First-principles data

Calculations on ZnGaAsO (Pca2₁) with GGA-PBEsol (remark: without LO-TO splitting) yield an ω_max(Γ) of 470 cm-1.
Calculations on AgCuHgSiSe₄ (I4̄) with HSE yield a calculated bandgap of 0.94 eV.
With vdW-DF-cx, we obtain for Ba₂SrCaAg (P4/mmm) a mean atomic volume of 46.3 Å³ per atom.
Calculations on Sc₂InAl₂N₅ (C2/m) with WC yield a calculated lowest direct bandgap of 1.958 eV.